DFT results

ZnPt₂ScSr (I4̄m2, tetragonal), (1 0 0)-oriented surface, 10.4 Å thin film by HSE06 → calculated energy gap 0.00 eV
Ga4P2SbAs (Pm) by LDA → average volume per atom 22.3 Å^3/atom